[LDA] CoNiAl2 (#123), (110) surface, 11.9 Å thick film: surface energy = 2.14 J/m2
[GGA-PBE] dihafnium sulfide (#194), (10-10) surface, 11.6 Å thick film (remark: doubtful: it includes the strain energy of another functional's geometry): surface energy = 2.02 J/m2
[GGA-PBE] PbSnSe2 (R-3m), (11-20) surface, 8.7 Å film: surface energy = 0.20 J/m2
[PET-MAD-S 1.6+D3(BJ) (machine-learned potential)] Zn2SeTe (#156), (11-20) surface, 8.3 Å thick film: surface energy = 0.44 J/m2
[PET-MAD-S 1.6 (machine-learned potential)] InAl2As3 (#119), (100) surface, 4.1 Å thick film: surface energy = 0.60 J/m2
[PET-OMat-S (machine-learned potential)] Fe2ZrSi2 (I4/mmm), (100) surface, 5.7 Å film: surface energy = 2.49 J/m2
[GGA-PBEsol] BeZnS2 (R3m), (11-20) surface, 3.6 Å film: surface energy = 0.43 J/m2
[revPBE] chalcopyrite CuInS2 (I-42d), (110) surface, 7.9 Å film (remark: doubtful: it includes the strain energy of another functional's geometry): surface energy = 0.30 J/m2
[GGA-PBEsol] FeNiB2 (#11), (010) surface, 9.1 Å thick film (remark: doubtful): surface energy = 3.31 J/m2
[PET-MAD-S 1.6 (machine-learned potential)] Si3C (#160), (11-20) surface, 8.2 Å thick film: surface energy = 1.00 J/m2
[GGA-PBE] TiMoC (P3m1), (11-20) surface, 4.5 Å film: surface energy = 2.93 J/m2
[GGA-PBE] chalcopyrite AgGaSe2 (I-42d), (110) surface, 8.6 Å film: surface energy = 0.26 J/m2
[GGA-PBEsol] gamma-TiCu (P4/nmm), (100) surface, 7.8 Å film (remark: doubtful: it includes the strain energy of another functional's geometry): surface energy = 2.28 J/m2
[LDA] Ge5Si2C (#156), (11-20) surface, 7.5 Å thick film: surface energy = 0.98 J/m2
[EAM (force field)] CoCuAl2 (Pmn21), (100) surface, 8.3 Å film: surface energy = 1.30 J/m2
[RPBE] MnP-type platinum silicide, (100) surface, 11.3 Å thick film (remark: doubtful: it includes the strain energy of another functional's geometry): surface energy = 1.41 J/m2
[RPBE] FeNiAs4 (#166), (11-20) surface, 4.1 Å thick film (remark: doubtful: it includes the strain energy of another functional's geometry): surface energy = 0.30 J/m2
[GGA-PBEsol] orthorhombic ZnSb (Pbca), (010) surface, 3.8 Å film: surface energy = 0.41 J/m2
[GGA-PBE] CsCl-type ruthenium monosilicide, (110) surface, 6.2 Å thick film: surface energy = 1.69 J/m2
[GGA-PBE] tin monosulfide (#62), (010) surface, 8.1 Å thick film (remark: doubtful: it includes the strain energy of another functional's geometry): surface energy = 0.29 J/m2
[GGA-PBEsol] MgZnO2 (#156), (11-20) surface, 4.9 Å thick film (remark: doubtful: it includes the strain energy of another functional's geometry): surface energy = 1.42 J/m2
[RPBE] w-aluminum nitride, (10-10) surface, 8.1 Å thick film (remark: doubtful: it includes the strain energy of another functional's geometry): surface energy = 2.02 J/m2
[GGA-PBE] Ca3BN3 (#123), (110) surface, 12.6 Å thick film: surface energy = 0.58 J/m2
[GGA-PBEsol] CoNiSi4 (#129), (100) surface, 3.8 Å thick film: surface energy = 1.72 J/m2